With PBE+D3(BJ), we obtain for Hg2Ga2Se3Te (P3m1) an electronic density of states near the Fermi level (within about 0.4 eV) of 0.429 states/eV per atom.

Calculations on a neutral interstitial O atom (O_i) in Cu3Au-type NiPt3 (32-atom supercell) with PBEsol yield an electronic density of states near the Fermi level (within about 0.4 eV) of 1.413 states/eV per atom, a spin polarisation of the electronic states near the Fermi level of -25.65 % and a largest on-site spin moment of 0.726 μB.

With PBEsol, we obtain for a neutral Te self-interstitial (Te_i) in PtTe (R-3m) (28-atom supercell) an electronic density of states near the Fermi level (within about 0.4 eV) of 0.449 states/eV per atom.

With revTPSS, we obtain for Pd (Fm-3m) (remark: doubtful) an electronic density of states near the Fermi level (within about 0.4 eV) of 1.595 states/eV per atom.

With r2SCAN, we obtain for an Al dopant on a Si site (AlSi) (next to 4 C) in SiC (Pmma) (substituted fraction x = 1/16) an electronic density of states near the Fermi level (within about 0.4 eV) of 0.094 states/eV per atom.

Calculations on hcp Ca (P63/mmc) with RPBE (remark: doubtful) yield an electronic density of states near the Fermi level (within about 0.4 eV) of 1.294 states/eV per atom.

Calculations on a neutral Ge vacancy (next to 1 Pb and 3 Si) in PbSiGe2 (P3m1) (32-atom cell) with PBE yield an electronic density of states near the Fermi level (within about 0.4 eV) of 0.311 states/eV per atom.

Calculations on a neutral vacant N site (Va_N) in VWN2 (Imm2) (32-atom supercell) with optB86b-vdW yield an electronic density of states near the Fermi level (within about 0.4 eV) of 0.449 states/eV per atom.

With SCC-DFTB (tight binding), we obtain for fcc Ag an electronic density of states near the Fermi level (within about 0.4 eV) of 0.377 states/eV per atom.

Calculations on an In dopant on a Mo site (InMo) (12-fold site) in Ta2Mo2S5Te3 (Cm) (In doping level: 12.5%) with LDA (remark: doubtful: the average over energy may be far from the value at the Fermi level itself, and can even change the other way) yield an electronic density of states near the Fermi level (within about 0.4 eV) of 0.417 states/eV per atom.

With r2SCAN+rVV10, we obtain for Hf2TaNbC4 (C2/m) an electronic density of states near the Fermi level (within about 0.4 eV) of 0.276 states/eV per atom.

Calculations on a neutral vacant Al site (VAl) in rocksalt AlAs (54-atom supercell) with r2SCAN yield an electronic density of states near the Fermi level (within about 0.4 eV) of 0.370 states/eV per atom.

With PBE+D3, we obtain for Sr5Al9 (R-3m) an electronic density of states near the Fermi level (within about 0.4 eV) of 0.452 states/eV per atom.

Calculations on PtAuSn8 (C222) with SCAN (remark: doubtful) yield an electronic density of states near the Fermi level (within about 0.4 eV) of 0.384 states/eV per atom.

Calculations on Ta5Ge3 (Fmmm) with PBE yield an electronic density of states near the Fermi level (within about 0.4 eV) of 0.380 states/eV per atom.

Calculations on N substituting for C (next to 2 Hf and 4 Ta) in HfTaC2 (P4/mmm) (12.5% N) with PBEsol yield an electronic density of states near the Fermi level (within about 0.4 eV) of 0.259 states/eV per atom.

With LDA, we obtain for zincblende InBi an electronic density of states near the Fermi level (within about 0.4 eV) of 0.092 states/eV per atom.

With r2SCAN+rVV10, we obtain for RuO2 (P4_2/mnm) an electronic density of states near the Fermi level (within about 0.4 eV) of 0.570 states/eV per atom.

Calculations on Al substituting for Ti in 1T-TiS2 (P-3m1) (1 in 9) with rev-vdW-DF2 yield an electronic density of states near the Fermi level (within about 0.4 eV) of 0.190 states/eV per atom.

Calculations on a neutral Ta self-interstitial (Ta_i) in TaNbN (Cm) (27-atom supercell) with PBE yield an electronic density of states near the Fermi level (within about 0.4 eV) of 0.467 states/eV per atom.

Calculations on an As dopant on a S site (As_S) (next to 3 V) in MoVS4 (P-6m2) (As doping level: 25%) with MS2 yield an electronic density of states near the Fermi level (within about 0.4 eV) of 0.360 states/eV per atom, a spin polarisation of the electronic states near the Fermi level of 32.55 %, a cell spin magnetic moment of 0.674 μB and a largest on-site spin moment of 0.661 μB.

Calculations on S phase (MgCuAl2) with WC yield an electronic density of states near the Fermi level (within about 0.4 eV) of 0.267 states/eV per atom.

With vdW-DF, we obtain for a Zn dopant on a Cu site (ZnCu) in AgCuAl6 (Pmmm) (substituted fraction x = 1/4) (remark: doubtful) an electronic density of states near the Fermi level (within about 0.4 eV) of 0.299 states/eV per atom.

Calculations on TaNb2Ru9 (P4/mmm) with revPBE yield an electronic density of states near the Fermi level (within about 0.4 eV) of 1.139 states/eV per atom.

Calculations on As substituting for Se (site 1 of 2) in NbSeTe (P-6m2) (1 in 12) with PBE+D3(BJ) (remark: doubtful) yield an electronic density of states near the Fermi level (within about 0.4 eV) of 0.816 states/eV per atom.

Calculations on Ni4AuCuSn2 (R-3m) with r2SCAN+SOC yield an electronic density of states near the Fermi level (within about 0.4 eV) of 0.521 states/eV per atom.

With LDA, we obtain for Hf2S2SeTe (P3m1) an electronic density of states near the Fermi level (within about 0.4 eV) of 0.203 states/eV per atom.

With PBE, we obtain for a P dopant on a Sb site (PSb) in cuprostibite (Cu2Sb) (substituted fraction x = 1/8) an electronic density of states near the Fermi level (within about 0.4 eV) of 0.302 states/eV per atom.

Calculations on Ga substituting for Sn (site 2 of 6) in Sn6C5Ge (P3m1) (1 in 18) with r2SCAN yield an electronic density of states near the Fermi level (within about 0.4 eV) of 0.069 states/eV per atom.

Calculations on a Pt dopant on a Ni site (PtNi) in NbNiSi (F-43m) (substituted fraction x = 1/8) with rVV10 yield an electronic density of states near the Fermi level (within about 0.4 eV) of 0.696 states/eV per atom.

With r2SCAN, we obtain for LaPd2Sb2 (P4/nmm) an electronic density of states near the Fermi level (within about 0.4 eV) of 0.386 states/eV per atom.

With GFN1-xTB (tight binding), we obtain for Si2CGe (Pm) an electronic density of states near the Fermi level (within about 0.4 eV) of 0.112 states/eV per atom.